[r2SCAN shifted to the HSE06 gap] CeOF2 in P4/mmm: direct absorption onset at α = 1 μm⁻¹ = 5.01 eV, calculated optical absorption onset relative to E_g = 1.32 eV, direct absorption onset at α = 10 μm⁻¹ = 5.13 eV, direct absorption coefficient at 589 nm = 0.00 per μm, theoretical maximum power conversion efficiency of a 0.5 μm thick solar cell from direct absorption = 0.0 %
[r2SCAN+U shifted to the HSE06 gap] TlMoF4 in C2/c: direct absorption onset at α = 1 μm⁻¹ = 4.15 eV, calculated optical absorption onset relative to E_g = 0.43 eV, direct absorption onset at α = 10 μm⁻¹ = 5.24 eV, direct absorption coefficient at 589 nm = 0.00 per μm, theoretical maximum power conversion efficiency of a 0.5 μm thick solar cell from direct absorption = 0.0 %
[r2SCAN shifted to the HSE06 gap] ScF3 in P6/mmm: direct absorption onset at α = 1 μm⁻¹ = 9.30 eV, calculated optical absorption onset relative to E_g = 0.50 eV, direct absorption onset at α = 10 μm⁻¹ = 9.36 eV, direct absorption coefficient at 589 nm = 0.00 per μm, theoretical maximum power conversion efficiency of a 0.5 μm thick solar cell from direct absorption = 0.0 %
[r2SCAN shifted to the HSE06 gap + spin-orbit coupling] BiCl3 in Pnma: direct absorption onset at α = 1 μm⁻¹ = 3.65 eV, calculated optical absorption onset relative to E_g = 0.11 eV, direct absorption onset at α = 10 μm⁻¹ = 3.73 eV, direct absorption coefficient at 589 nm = 0.00 per μm, theoretical maximum power conversion efficiency of a 0.5 μm thick solar cell from direct absorption = 0.7 %
[r2SCAN shifted to the HSE06 gap] Cm(CO3)F in P-62m: direct absorption onset at α = 1 μm⁻¹ = 6.55 eV, calculated optical absorption onset relative to E_g = 0.06 eV, direct absorption onset at α = 10 μm⁻¹ = 6.68 eV, direct absorption coefficient at 589 nm = 0.00 per μm, theoretical maximum power conversion efficiency of a 0.5 μm thick solar cell from direct absorption = 0.0 %
[r2SCAN shifted to the HSE06 gap] KCrUO6(NO3) in P21/c: direct absorption onset at α = 1 μm⁻¹ = 4.00 eV, calculated optical absorption onset relative to E_g = 0.07 eV, direct absorption onset at α = 10 μm⁻¹ = 4.08 eV, direct absorption coefficient at 589 nm = 0.00 per μm, theoretical maximum power conversion efficiency of a 0.5 μm thick solar cell from direct absorption = 0.0 %
[r2SCAN+rVV10 shifted to the HSE06 gap] AgAsBr4 in C2/c: direct absorption onset at α = 1 μm⁻¹ = 2.87 eV, calculated optical absorption onset relative to E_g = 0.14 eV, direct absorption onset at α = 10 μm⁻¹ = 3.10 eV, direct absorption coefficient at 589 nm = 0.00 per μm, theoretical maximum power conversion efficiency of a 0.5 μm thick solar cell from direct absorption = 5.8 %
[r2SCAN+U shifted to the HSE06 gap] NaMnP2O7 in P21: direct absorption onset at α = 1 μm⁻¹ = 3.27 eV, calculated optical absorption onset relative to E_g = 0.04 eV, direct absorption onset at α = 10 μm⁻¹ = 3.42 eV, direct absorption coefficient at 589 nm = 0.00 per μm, theoretical maximum power conversion efficiency of a 0.5 μm thick solar cell from direct absorption = 2.4 %
[r2SCAN+rVV10 shifted to the HSE06 gap] Pb2CdO2F2 in C2/m: direct absorption onset at α = 1 μm⁻¹ = 3.47 eV, calculated optical absorption onset relative to E_g = 0.16 eV, direct absorption onset at α = 10 μm⁻¹ = 4.26 eV, direct absorption coefficient at 589 nm = 0.00 per μm, theoretical maximum power conversion efficiency of a 0.5 μm thick solar cell from direct absorption = 1.3 %
[r2SCAN+rVV10 shifted to the HSE06 gap] C2H10F7N2Ta in C2/c: direct absorption onset at α = 1 μm⁻¹ = 8.16 eV, calculated optical absorption onset relative to E_g = 0.52 eV, direct absorption onset at α = 10 μm⁻¹ = 8.62 eV, direct absorption coefficient at 589 nm = 0.00 per μm, theoretical maximum power conversion efficiency of a 0.5 μm thick solar cell from direct absorption = 0.0 %
[r2SCAN shifted to the HSE06 gap] Li4O(CO3) in Cm: direct absorption onset at α = 1 μm⁻¹ = 6.47 eV, calculated optical absorption onset relative to E_g = 0.28 eV, direct absorption onset at α = 10 μm⁻¹ = 7.23 eV, direct absorption coefficient at 589 nm = 0.00 per μm, theoretical maximum power conversion efficiency of a 0.5 μm thick solar cell from direct absorption = 0.0 %
[r2SCAN shifted to the HSE06 gap] Ti2O(PO4)2 in P-1: direct absorption onset at α = 1 μm⁻¹ = 4.86 eV, calculated optical absorption onset relative to E_g = 0.06 eV, direct absorption onset at α = 10 μm⁻¹ = 5.05 eV, direct absorption coefficient at 589 nm = 0.00 per μm, theoretical maximum power conversion efficiency of a 0.5 μm thick solar cell from direct absorption = 0.0 %
[r2SCAN shifted to the HSE06 gap] NaAgF6 in R-3: direct absorption onset at α = 1 μm⁻¹ = 3.73 eV, calculated optical absorption onset relative to E_g = 0.05 eV, direct absorption onset at α = 10 μm⁻¹ = 3.93 eV, direct absorption coefficient at 589 nm = 0.00 per μm, theoretical maximum power conversion efficiency of a 0.5 μm thick solar cell from direct absorption = 0.5 %
[r2SCAN+U shifted to the HSE06 gap] Ba3Fe10SnO20 in C2/m: direct absorption onset at α = 1 μm⁻¹ = 3.95 eV, calculated optical absorption onset relative to E_g = 0.15 eV, direct absorption onset at α = 10 μm⁻¹ = 4.29 eV, direct absorption coefficient at 589 nm = 0.00 per μm, theoretical maximum power conversion efficiency of a 0.5 μm thick solar cell from direct absorption = 0.1 %
[r2SCAN+rVV10 shifted to the HSE06 gap] ordered CaI1.5Br0.5 in P-3m1: direct absorption onset at α = 1 μm⁻¹ = 5.04 eV, calculated optical absorption onset relative to E_g = 0.23 eV, direct absorption onset at α = 10 μm⁻¹ = 5.48 eV, direct absorption coefficient at 589 nm = 0.00 per μm, theoretical maximum power conversion efficiency of a 0.5 μm thick solar cell from direct absorption = 0.0 %
[r2SCAN+U shifted to the HSE06 gap] Pb3V4O3F19 in Cc: direct absorption onset at α = 1 μm⁻¹ = 5.17 eV, calculated optical absorption onset relative to E_g = 1.79 eV, direct absorption onset at α = 10 μm⁻¹ = 5.45 eV, direct absorption coefficient at 589 nm = 0.00 per μm, theoretical maximum power conversion efficiency of a 0.5 μm thick solar cell from direct absorption = 0.3 %
[r2SCAN shifted to the HSE06 gap] TlPaGeO5 in C2/c: direct absorption onset at α = 1 μm⁻¹ = 4.36 eV, calculated optical absorption onset relative to E_g = 0.22 eV, direct absorption onset at α = 10 μm⁻¹ = 5.43 eV, direct absorption coefficient at 589 nm = 0.00 per μm, theoretical maximum power conversion efficiency of a 0.5 μm thick solar cell from direct absorption = 0.0 %
[r2SCAN+rVV10 shifted to the HSE06 gap] NaPmMgBr6 in P-31c (remark: 4f levels left out): direct absorption onset at α = 1 μm⁻¹ = 5.26 eV, calculated optical absorption onset relative to E_g = 0.16 eV, direct absorption onset at α = 10 μm⁻¹ = 5.46 eV, direct absorption coefficient at 589 nm = 0.00 per μm, theoretical maximum power conversion efficiency of a 0.5 μm thick solar cell from direct absorption = 0.0 %
[r2SCAN shifted to the HSE06 gap] monoclinic ZrO2: direct absorption onset at α = 1 μm⁻¹ = 5.27 eV, calculated optical absorption onset relative to E_g = 0.06 eV, direct absorption onset at α = 10 μm⁻¹ = 6.05 eV, direct absorption coefficient at 589 nm = 0.00 per μm, theoretical maximum power conversion efficiency of a 0.5 μm thick solar cell from direct absorption = 0.0 %
[r2SCAN+U shifted to the HSE06 gap] K2MnSnF6 in R-3: direct absorption onset at α = 1 μm⁻¹ = 4.46 eV, calculated optical absorption onset relative to E_g = 0.35 eV, direct absorption onset at α = 10 μm⁻¹ = 4.68 eV, direct absorption coefficient at 589 nm = 0.00 per μm, theoretical maximum power conversion efficiency of a 0.5 μm thick solar cell from direct absorption = 0.0 %
[r2SCAN+U shifted to the HSE06 gap] KMoO(P2O7) in P21/c: direct absorption onset at α = 1 μm⁻¹ = 3.40 eV, calculated optical absorption onset relative to E_g = 0.18 eV, direct absorption onset at α = 10 μm⁻¹ = 4.81 eV, direct absorption coefficient at 589 nm = 0.00 per μm, theoretical maximum power conversion efficiency of a 0.5 μm thick solar cell from direct absorption = 0.8 %
[r2SCAN+rVV10 shifted to the HSE06 gap] C9H11NO3S in P21/m: direct absorption onset at α = 1 μm⁻¹ = 3.86 eV, calculated optical absorption onset relative to E_g = 0.03 eV, direct absorption onset at α = 10 μm⁻¹ = 3.95 eV, direct absorption coefficient at 589 nm = 0.00 per μm, theoretical maximum power conversion efficiency of a 0.5 μm thick solar cell from direct absorption = 0.1 %
[r2SCAN shifted to the HSE06 gap] zeolite SSZ-24 (SiO2): direct absorption onset at α = 1 μm⁻¹ = 9.04 eV, calculated optical absorption onset relative to E_g = 1.63 eV, direct absorption onset at α = 10 μm⁻¹ = 9.53 eV, direct absorption coefficient at 589 nm = 0.00 per μm, theoretical maximum power conversion efficiency of a 0.5 μm thick solar cell from direct absorption = 0.0 %
[r2SCAN+U+rVV10 shifted to the HSE06 gap] TlMnPuCl6 in P-31c: direct absorption onset at α = 1 μm⁻¹ = 3.94 eV, calculated optical absorption onset relative to E_g = 0.37 eV, direct absorption onset at α = 10 μm⁻¹ = 6.31 eV, direct absorption coefficient at 589 nm = 0.00 per μm, theoretical maximum power conversion efficiency of a 0.5 μm thick solar cell from direct absorption = 0.2 %